First-principles data

| Crystal | Space group | Theory | Result |
|---|---|---|---|
| tetragonal HfSiAs | P4/nmm, tetragonal | r2SCAN | calculated band gap 0.0 eV |
| tetragonal CuMgRhF6 | P4_2nm, tetragonal | r2SCAN | energy above hull 109 meV/atom; cohesive energy 4.13 eV/atom; density 4.75 g/cm³ |
| CoRh5Al4 | P4/mmm | r2SCAN | volume 13 Å³/atom |
| rhombohedral Cs2TlIn3F12 | R-3m, rhombohedral | HSE06 | calculated band gap 5.2 eV |